DFT results

Within r²SCAN+rVV10, a shorted capacitor with a tetragonal PbTiO3 (001) ferroelectric layer (P4mm) on SrRuO3(001) and under SrVO3(001), each electrode SrO-terminated at the film (17 cation planes thick, ending in TiO2, cubic perovskite SrRuO3 and cubic perovskite SrVO3 strained to fit the film, abrupt single-domain model, polarized away from the top interface, reached by spontaneous reversal from the opposite polarity, planes counted from the interface that the polarization points away from) (remark: not checked against measurements) is found to have a N(E_F) in cation plane 13 of 0.0079 per eV per cation, a N(E_F) in cation plane 14 of 0.0011 per eV per cation, a N(E_F) in cation plane 15 of 0.16 per eV per cation, a N(E_F) in cation plane 16 of 0.0033 per eV per cation and a N(E_F) in cation plane 17 of 0.16 per eV per cation.
Within r²SCAN+rVV10, a short-circuited bottom SrRuO3(001) (SrO-terminated) / tetragonal P4mm PbTiO3(001) / top Pt(001) capacitor (17 cation planes thick, ending in TiO2, cubic perovskite SrRuO3 and fcc Pt strained to fit the film, abrupt single-domain model, polarized away from the top interface, reached by spontaneous reversal from the opposite polarity, planes counted from the interface that the polarization points away from) (remark: not checked against measurements) is found to have a N(E_F) in cation plane 13 of 0.11 per eV per cation, a N(E_F) in cation plane 14 of 0.0032 per eV per cation, a N(E_F) in cation plane 15 of 0.39 per eV per cation, a N(E_F) in cation plane 16 of 0.0049 per eV per cation and a N(E_F) in cation plane 17 of 0.33 per eV per cation.